CGe₃Pb in Imm2 | r²SCAN | formation energy 0.44 eV per atom
RuFe2ZnC in P4/mmm | r²SCAN | volume 11.7 Å³ per atom